compound	symmetry	system	functional	remark	result
rhombohedral Ge5SSe3Te	R3m	-	DFT-PBEsol	doubtful: it relaxed to a cell whose proportions differ from the given one's by over 8%	wavenumber of the lowest-lying optical phonon at the Brillouin zone centre (negative if imaginary) 43.44 cm-1
orthorhombic NaYSSe	Cmm2	on the lattice of YAgSSe	DD-r2SCANH	-	calculated electronic band gap 3.44 eV